{"compound": "non-crystalline SiC hydrogenated to 42 at.% H (cell formula Si₄₀C₄₄H₆₀)", "system": "reaction Si-H + H2O → Si-OH + H2 of one molecule with one Si-H bond, at one 1.48 Å bond picked as typical, with the attacked Si bonded to H at 1.48, C at 1.92, C at 1.93 and C at 2.03 Å, and the leaving H to 1 Si, in the product", "method": "r²SCAN+rVV10", "remark": "the glass is a bond-switching model", "interatomic distance from the attacked Si center to the O of the reacting molecule [angstrom]": 1.66}
{"compound": "porous organosilicate glass (SiCOH) with two methyl groups to three Si (modelled as Si27C18O45H54)", "system": "reaction Si-CH3 + H2O → Si-OH + CH4 of one molecule with one Si-CH3 bond, at one 1.84 Å bond picked as typical, with the attacked Si bonded to 3 O and 1 C, and the leaving C to 3 H and 1 Si at angles of 110°, 111° and 111° to the bond, in the product", "method": "r²SCAN+rVV10", "remark": "the glass is a bond-switching model", "interatomic distance from the attacked Si center to the O of the reacting molecule [angstrom]": 1.62}
{"compound": "a-SiN:H with 20 at.% H (Si₄₄N₆₂H₂₆ model)", "system": "reaction Si-H + H2O → Si-OH + H2 of one molecule with one Si-H bond, at one 1.48 Å bond picked for a low product, with the attacked Si bonded to 1 H and 3 N, and the leaving H to 1 Si, in the product", "method": "r²SCAN+rVV10", "remark": "the glass is a bond-switching model", "interatomic distance from the attacked Si center to the O of the reacting molecule [angstrom]": 1.63}
{"compound": "hydrogenated amorphous silicon carbonitride (SiCN:H) with 39% H (modelled as Si36N22C28H54)", "system": "reaction Si-CH3 + CH3OH → Si-OCH3 + CH4 of one molecule with one Si-CH3 bond, at one 1.87 Å bond picked for a low transition state, with the attacked Si bonded to 2 N and 2 C, and the leaving C to 3 H and 1 Si at angles of 109°, 110° and 114° to the bond, in the product", "method": "r²SCAN+rVV10", "remark": "the glass is a bond-switching model", "interatomic distance from the attacked Si center to the O of the reacting molecule [angstrom]": 1.66}